{"formula": "Sr2RhIrN2", "sg": "Pmmm", "xc": "DFT-r2SCAN", "Vzz at the Sr nucleus [×10²¹ V/m²]": -4.27, "EFG asymmetry (Sr)": 0.17, "magnitude of the Sr quadrupole coupling constant [MHz]": 31.5, "highest Sr NQR frequency [MHz]": 5.24, "Vzz at the Rh nucleus [×10²¹ V/m²]": -16.0, "EFG asymmetry (Rh)": 0.13}